r2SCAN+rVV10 predicts that Si2O3Te(1 0 0) (space group P2_1) (a different cut) (remark: may be polar) has a γ_surf of 1.0 J/m^2.
r²SCAN gives CrZn26O27(1 0 0) (space group Fm-3m) a γ_surf of 0.8 J/m^2.
r²SCAN gives C51S(01-12) (space group R3) (remark: may be polar) a γ_surf of 3.5 J/m^2.
r2SCAN+rVV10 gives HfSe2Cl2(1 1 -2) (space group C2/m) a γ_surf of 0.2 J/m^2.
r2SCAN+rVV10 predicts that the (11-22) surface of YInP2 (space group P3m1) has a γ_surf of 1.0 J/m^2.
r²SCAN predicts that NaB3C2N2(0001) (space group P-6) has a γ_surf of 0.2 J/m^2.
r2SCAN+rVV10 predicts that the (112) surface of BiIn3Te2 (space group I4/mmm) has a γ_surf of 0.5 J/m^2.
r²SCAN gives Ti2GeSi3(1 0 2) (space group Amm2) a γ_surf of 1.4 J/m^2.
r²SCAN gives Fe16ZrHf3Sc4(2 1 1) (space group P-43m) a γ_surf of 2.4 J/m^2.
r²SCAN predicts that WTaSi4(11-22) (space group P6_422) has a γ_surf of 2.0 J/m^2.
r²SCAN predicts that Au2V4C3(0001) (space group R-3m) has a γ_surf of 0.8 J/m^2.
r²SCAN predicts that the (11-20) surface of Li3Ti3V5Co8Si8 (space group R3m) (no spin) has a γ_surf of 2.9 J/m^2.
r2SCAN+rVV10 predicts that the (100) surface of MgO (space group Fm-3m) has a γ_surf of 1.3 J/m^2. When the (100) surface of MgO (Fm-3m) is measured, the surface energy is 1.2 J/m² (NaCl structure, (100) face, cleavage).
r²SCAN gives the (100) surface of Rh4GeB (space group Pnma) a γ_surf of 1.9 J/m^2.
r2SCAN+rVV10 gives Hf20C16Sb8I(0001) (space group P-3m1) a γ_surf of 0.2 J/m^2.
r²SCAN gives Lu4Ba3O9(01-12) (space group R32) (remark: perhaps lowered by a distortion) a γ_surf of 0.9 J/m^2.
r²SCAN gives the (110) surface of MnRhB2 (space group Amm2) a γ_surf of 1.9 J/m^2.
r²SCAN predicts that the (210) surface of Mg2Ir5AlB2 (space group P4/mbm) has a γ_surf of 2.3 J/m^2.
r²SCAN gives the (0001) surface of Nb2Ni5Si3P3S2 (space group P3m1) (no spin) a γ_surf of 0.1 J/m^2.
GGA-PBEsol gives the (107) surface of AcCuSb2 (space group I4/mmm) a γ_surf of 0.8 J/m^2.
r²SCAN gives the (10-14) surface of MgNi7Ge4O16 (space group R-3m) (remark: may be polar) a γ_surf of 1.6 J/m^2.
GGA-PBEsol predicts that In5Rh3SiTe(0 1 0) (space group Fmm2) has a γ_surf of 1.0 J/m^2.
r²SCAN predicts that anti-NiAs-type rhodium monoboride(11-23) has a γ_surf of 2.1 J/m^2.
r²SCAN gives Sc2Au4PtMgO8(2 2 -1) (space group C2/m) a γ_surf of 0.9 J/m^2.
r2SCAN+rVV10 predicts that InRa2Sb2F(1 0 1) (space group P4_2/mcm) has a γ_surf of 0.6 J/m^2.
r²SCAN gives Os3Mn2Si(1 1 6) (space group I4/mmm) a γ_surf of 2.7 J/m^2.
r²SCAN predicts that TiHf2O6(1 2 0) (space group P2_12_12_1) (remark: perhaps lowered by a distortion) has a γ_surf of 1.0 J/m^2.
r²SCAN predicts that La4Si4O13(1 0 0) (space group P2_1) has a γ_surf of 0.8 J/m^2.
r²SCAN predicts that the (001) surface of Ta3VP4 (space group Pmm2) has a γ_surf of 2.1 J/m^2.
r²SCAN predicts that the (221) surface of Y2BeB2O7 (space group P-421m) has a γ_surf of 1.5 J/m^2.
r²SCAN predicts that a (10-11) slab of BaSb2O6 (barium antimonate) (space group P-31m) has a γ_surf of 0.9 J/m^2.
r²SCAN gives Re3WZr2(0001) (space group R-3m) a γ_surf of 3.0 J/m^2.